Calculated properties

orthorhombic RuAl2 [Fddd], ε_[100] = +2%, uniaxial | PET-MAD-S 1.6 (machine-learned potential) | ΔE vs. the undeformed cell: 5.016 meV per atom | σ (uniaxial, tension positive): 5.772 GPa
hexagonal NaCuSn [P6_3/mmc] | DFT-LDA | N(E) within ~0.2 eV of EF: 0.375 states/eV per atom
PbGe4 [I-4m2], +1.2% biaxial strain in the (001) plane | GGA-PBEsol | strain along the (001) plane normal: -1.110 %
Zn4ZrSb2As2 [P4/mmm] | MACE-MPA-0 (machine-learned potential) | C44: 16.86 GPa